Calculated properties

| Formula | Symmetry | System | Method | Remark | Result |
|---|---|---|---|---|---|
| trigonal Au3La2Zn6 | P31m, #157 | neutral V_La, 33-atom cell, from the pure elements | PET-OMAD-S (machine-learned potential) | doubtful: it relaxed to a cell whose proportions differ from the given one's by over 8% | ΔE_f 3.04 eV |
| Zr6Mn7 | R-3m | - | PBEsol | without LO-TO splitting | highest phonon wavenumber at q = 0 (without LO–TO splitting) 278 cm⁻¹ |